Crystal  Space group  Case  Theory  Remark  Result
an extra Mg atom in phosphosilicate glass with one P to eight Si  -  mean over cells' lowest sites  r²SCAN  not checked against measurements; the glass is a bond-switching model  transition level above valence band (+2/0) 2.57 eV
initially bare TiN(111), ending in Ti, after replacing 1.1 N per nm² by 3 Cl each  -  0.93 nm² supercell  r2SCAN+rVV10  from a provisional projection; its electronic state is in doubt  mean ICOHP of the intact back bonds to N before the modification (surface Ti bonded to 1 Cl of the added atoms) -3.16 eV; mean ICOHP of the intact back bonds to N after the modification (surface Ti bonded to 1 Cl of the added atoms) -3.26 eV
rock-salt scandium phosphide  -  structure optimized with r2SCAN  LAK + Boltzmann transport with a constant mean free path  the same calculation in r2SCAN missed its lab check; the mean Hall coefficient's sign depends on the scattering that is assumed  ordinary weak-field Hall coefficient at 295 K (negative if electron-like) -7.26 ×10⁻¹⁰ m³/C
bare W(110) surface  -  reaction Hf(OiPr)4 → C12H27HfO4* + H* (by C-H scission; Hf(OiPr)4 = tetraisopropoxohafnium), surface cell area 1.48 nm²  r2SCAN+rVV10  -  C-H distance at the transition state (a bond that the reaction breaks) 1.47 Å; lower bound on the transition state's imaginary frequency 1146 cm-1; zero-point correction to the transition-state energy (relative to the separated reactants) -0.18 eV
TiO2 in the rutile structure with Nd on 2 of the Ti sites and 1 O site left vacant in 16 formula units  -  most stable configuration found, fully relaxed cell, P1 symmetry  DD-PBE0 on r2SCAN+rVV10 geometries  not checked against measurements; the rutile cell is partly reconstructed; the rutile cell can't hold a distortion that may lower it; 4f levels left out  calculated band gap 3.59 eV
atomic fluorine adsorbed on molybdenum (110) with carbon preadsorbed at 11.6 atoms/nm²  -  supercell area of 1.12 nm²  RPBE//rev-vdW-DF2  the same calculation in rev-vdW-DF2 missed its lab check on clean surfaces; the surface itself rearranges; the layer rearranges into a lower form than its reference; the search may have missed a lower arrangement of the layer; may include a further rebuilding of the surface  adsorption energy (negative if bound) -5.20 eV; change in adsorption energy from the clean surface (positive if weaker) -0.59 eV
trigonal tellurium  P3121  Sn on a lattice site (SnTe)  HSE  an unsure finite-size correction; spin-orbit coupling matters here, and is left out; may be too deep; a charge may not be stable; this method missed its lab check  transition level above valence band (0/-1) 0.08 eV; transition level below conduction band (0/-1) 0.64 eV; transition level above valence band (-1/-2) 0.18 eV; transition level below conduction band (-1/-2) 0.54 eV
gas-phase protolysis Ru(EtCp)2 + CH3OH → Ru(CH3O)(EtCp) + EtCpH  -  EtCpH: 1-ethylcyclopentadiene  ωB97M-V//ωB97X-D3(BJ)  -  Eckart tunneling factor at the highest transition state (100 °C) 1; Eckart tunneling factor at the highest transition state (200 °C) 1; Eckart tunneling factor at the highest transition state (300 °C) 1; Eckart tunneling factor at the highest transition state (400 °C) 1
the first transition state in the aqueous cleavage of the Si-H bond of Si(OH)F2-H by OH⁻  -  3 further explicit waters, etchant at 1 mol/L, associative path; at this point: Si-O forms and 2 H transfers  B3LYP-D4/C-PCM  -  Si-H distance (bond to the leaving group) 1.463 Å; magnitude of the imaginary frequency 151 cm-1; Si-O distance (forming bond) 2.280 Å; angle between the forming bond and the bond to the leaving group 79 degrees
(2×1)-reconstructed Si(100) surface with each dimer bearing one H and one OH, the latter always on the same side of the row, and then 1.7 × 10¹⁴ cm⁻² of F put in place of OH  -  recoil ejection of F from the surface, fluorine at a depth of 0.66 Å from the slab's highest atom, attached through 1 F–Si bond, recoiling perpendicularly outward, 0 K, 1.18 nm² cell  r²SCAN  Bader's method divides the host's own bonds unreliably  mean Bader charge of the Si bonded to it (before the kick) 0.75 e
silicon adatom on a (211)-oriented, Si-terminated surface of CuAl2-structure Ta2Si  -  surface atoms displaced to the lowest-energy structure found in the as-cut cell  RPBE  the same calculation in r2SCAN missed its lab check on pure metals' adatoms; this form of the face wouldn't be stable in equilibrium  migration barrier (along [-111]) 0.95 eV
ZrO2 (polar orthorhombic Pca2₁) doped with Zn on 3.12% of the cation sublattice and charge-balanced by vacancies on 1.56% of O sites  -  ε_biax = -2%, (111) film, one Zr31ZnO63 SQS, monodomain, axes: 1 long, 3 along P (P = 0 in fluorite)  LDA  not checked against measurements  piezoelectric constant d33,f of a clamped film (along its normal) -3.73 pm/V
amorphous indium gallium oxide with an atomic In:Ga ratio of 1:1  -  O atom (neighbours In at 2.16 Å (which has 5 O), In at 2.17 Å (4 O), In at 2.31 Å (6 O), In at 2.48 Å (6 O); 2.54 Å from the defect) at an O vacancy (charge +1; the missing O was bonded to 3 In; nearest metals In at 2.0 Å, In at 2.0 Å, In at 2.4 Å, Ga at 3.2 Å and In at 3.5 Å)  HSE06 on r2SCAN geometries  not checked against measurements; a learned potential made the glass; this form is never the stable one in HSE06  isotropic ¹⁷O hyperfine coupling -77.3 MHz; principal ¹⁷O hyperfine value (smallest in size) -66.7 MHz; principal ¹⁷O hyperfine value (middle in size) -67.8 MHz; principal ¹⁷O hyperfine value (largest in size) -97.3 MHz
Nb(CH3)3Cl2 + SiH2Cl2 → Nb(CH3)2Cl3 + SiH2ClCH3 (gas-phase ligand exchange)  -  -  ωB97M-V//ωB97X-D3(BJ)  not checked against measurements  reaction enthalpy at 298 K -61.1 kJ/mol; Gibbs energy of reaction at 100 °C and 1 bar -62.4 kJ/mol; Gibbs energy of reaction at 200 °C and 1 bar -63.4 kJ/mol; Gibbs energy of reaction at 300 °C and 1 bar -64.5 kJ/mol; Gibbs energy of reaction at 400 °C and 1 bar -65.7 kJ/mol
gaseous CHCl⁻  -  doublet, anion of: chloromethylene  ωB97X-D3(BJ)  -  Hirshfeld charge on the C atom -0.57 e; Hirshfeld charge on the H atom -0.06 e; Hirshfeld charge on the Cl atom -0.37 e; Hirshfeld spin population on the C atom 0.83; Hirshfeld spin population on the H atom 0.06; Hirshfeld spin population on the Cl atom 0.11
ZnInGaO4  R3m  Cr on Zn's site  HSE  less sure for a partly filled d or f shell; the host's gap may be too narrow; this method missed its lab check  transition level above valence band (+2/+1) 1.92 eV; transition level below conduction band (+2/+1) 1.12 eV
Cd solute at the Σ7(321)[-111] STGB of fcc Al  -  one impurity atom per 1.19 nm²  GGA-PBEsol  only its sign in r2SCAN was checked against measurements  Rice-Wang change in the work of separation per solute atom (negative if embrittling) (solute at its most stable site on either fracture surface) -0.36 eV
α-quartz SiO2  P3221  As on Si's site next to N on O's site, in its lowest form at each charge  HSE  not checked against measurements  relaxation volume (charge +1, Fermi level at the valence band top) -6.2 Å³; relaxation volume (charge +1, Fermi level at the conduction band bottom) 10.6 Å³
copper  Fm-3m  hop of a single Zn impurity into an adjacent Cu vacancy, 2.53 Å hop along (0, 0.5, 0.5) in fractional coordinates  RPBE  not checked against measurements  energy barrier 0.48 eV
amorphous In-Ga-Zn oxide (In:Ga:Zn = 2:1:1)  -  nearest metal to an H on metal at an O vacancy holding one H (charge -1; with two electrons trapped on metals)  HSE06 on r2SCAN geometries  such values missed their lab check, which had only other elements; a learned potential made the glass; most sites may ionize in a larger cell; some sites include a lasting rearrangement of the glass; most sites are probably less stable than at charge +1  size of the quadrupole coupling C_Q of ¹¹⁵In (mean over 4 sites where that is In) 328 MHz; size of the quadrupole coupling C_Q of ¹¹⁵In (lowest of 4 sites where that is In) 165 MHz; size of the quadrupole coupling C_Q of ¹¹⁵In (highest of 4 sites where that is In) 439 MHz; scatter (1σ) of the size of the quadrupole coupling C_Q of ¹¹⁵In (over 4 sites where that is In) 126 MHz
gallium antimonide  -  Mo in an interstitial position (Mo(i))  DD-RSH-CAM  an unsure finite-size correction; a lower state may be missing; this method missed its lab check on levels  emission width at 300 K (electron capture at charge +1) 0.18 eV
180° domain wall on the (100) plane of Pca2_1 Hf0.5Zr0.5O2  -  with the tetragonal pattern reversed and the polar layers in register, cations ordered in planes that alternate along c, at -2% biaxial strain across the polar axis  LDA on r2SCAN+rVV10 geometries  not checked against measurements  wall energy 159.1 mJ/m²; barrier for the whole wall to move one step (with oxygen crossing the cation plane) 63.4 mJ/m²
ferroelectric LiTaO3  R3c  Mo on Li's site  r2SCAN with HSE06 band edges  less sure for a partly filled d or f shell; the host's gap is unsure  transition level above valence band (+3/+2) 3.12 eV; transition level below conduction band (+3/+2) 2.32 eV; transition level above valence band (+2/+1) 4.21 eV; transition level below conduction band (+2/+1) 1.23 eV; transition level above valence band (+1/-1) 4.41 eV; transition level below conduction band (+1/-1) 1.03 eV
CaHg2  P6/mmm  structure optimized with r2SCAN  LAK + Boltzmann transport with a constant mean free path  the same calculation in r2SCAN missed its lab check  ordinary weak-field Hall coefficient at 295 K (negative if electron-like) (field along a) 0.566 ×10⁻¹⁰ m³/C; ordinary weak-field Hall coefficient at 295 K (negative if electron-like) (field along c) 9.24 ×10⁻¹⁰ m³/C; ordinary weak-field Hall coefficient at 295 K (negative if electron-like) (averaged over directions) 3.46 ×10⁻¹⁰ m³/C
CoCl2(10-14) with one added CoCl2 unit  -  reaction Co* + 2 Cl* + Hacac(g) → CoCl(acac)(g) + HCl(g) at the added Co atom (originally bonded to 4 Cl), 1.49 nm² supercell  rev-vdW-DF2//r2SCAN+rVV10  r2SCAN+rVV10 missed its lab check on which materials etch  overall reaction energy per atom removed 0.96 eV
amorphous indium gallium zinc oxide (In:Ga:Zn = 4:2:3 in atomic ratio) with interstitial hydrogen  -  -  HSE  a learned potential made the glass; probably too shallow; leaves out levels buried in the valence band  standard deviation over sites of the filled Kohn-Sham level of H (charge -1) 0.23 eV
hydroxylated wurtzite ZnO(0001), with 5.6 bridging OH per nm²  -  Ga atom (in C2H6Ga; bonded to 2 C, and to 2 O of the surface) of reacted GaMe3 (split into C2H6Ga (on O) and CH3 (on Zn)), coverage 0.92 per nm²  PBEsol ΔSCF on r2SCAN+rVV10 geometries  its lab check passed, but had no case like this; the slab has an unscreened polarization field; the slab's own field lowers the top's lines by roughly 0.2 eV against the substrate's; its calibration, in a metal, may not carry over; other products may be lower  core-level Ga 2p3/2 binding energy (from the vacuum level of the adsorbate-free surface, calibrated to one measured line) 1120.26 eV
ordinary bond between two As atoms in the near-interface region of Al2O3 on (001)-oriented, As-terminated In0.5Ga0.5As  -  1.2 Å into the In0.5Ga0.5As from interface 1, the upper As-terminated (001) face of In0.5Ga0.5As against Al2O3, total charge 0, reaction: among the atoms of As-As + H2, a step that breaks As-As and H-H and forms As-H and As-H  HSE  one path at one site in one model; not checked against measurements  energy of the initial state relative to the neutral site alone and H2 in the gas 0.27 eV; energy of the final state relative to the neutral site alone and H2 in the gas 0.58 eV
AlCl3 adsorbed on the clean NiAl(110) surface  -  not dissociated, surface concentration 1.08E14 cm-2  vdW-DF2  the same calculation in r2SCAN+rVV10 missed its lab check  adsorption energy (against half a free Al2Cl6 molecule) -0.52 eV
the aqueous conversion of [WO2(C2H4NO2)(C2H5NO2)(OH)] (distorted octahedral, singlet, ligand bound by 1 amine N and 2 carboxyl O, protonated at amine N) to [WO2(C2H4NO2)2] (octahedral, singlet, ligand bound by 2 amine N and 2 carboxyl O)  -  balanced by liquid water; ligand, in any protonation state: glycinate  LC-ωPBE-D3(BJ)/SMD//B3LYP-D4 with no outer waters  not checked against measurements  standard Gibbs energy change at 25 °C 7.3 kJ/mol
amorphous indium gallium oxide with an atomic In:Ga ratio of 2:1  -  In atom (neighbours O at 2.09, 2.14, 2.18, 2.26 and 2.31 Å; nearest metal Ga at 3.18 Å; 2.24 Å from the defect) at an O vacancy (charge +1; the missing O was bonded to 2 In and 1 Ga; nearest metals Ga at 1.8 Å, In at 2.2 Å, In at 2.6 Å, In at 3.2 Å and In at 3.4 Å)  LAK on r2SCAN geometries  not checked against measurements; a learned potential made the glass; it may ionize in a larger cell; the isotropic part lacks core polarization; this form is never the stable one in HSE06  isotropic ¹¹⁵In hyperfine coupling 696 MHz; principal ¹¹⁵In hyperfine value (smallest in size) 665 MHz; principal ¹¹⁵In hyperfine value (middle in size) 668 MHz; principal ¹¹⁵In hyperfine value (largest in size) 754 MHz
the gas-phase protolysis SnCl4 + HCOOH → Sn(HCOO)Cl3 + HCl  -  -  transition-state theory with Eckart tunneling on CCSD(T)//ωB97X-D3(BJ)  the same calculation in ωB97M-V missed its lab check on rates; its basis overbinds saddles with such heavy atoms, so the barrier is probably too low  log10 of the rate constant in cm³ molecule⁻¹ s⁻¹ (100 °C, high-pressure limit) -20.9; log10 of the rate constant in cm³ molecule⁻¹ s⁻¹ (200 °C, high-pressure limit) -19.4; log10 of the rate constant in cm³ molecule⁻¹ s⁻¹ (300 °C, high-pressure limit) -18.4; log10 of the rate constant in cm³ molecule⁻¹ s⁻¹ (400 °C, high-pressure limit) -17.7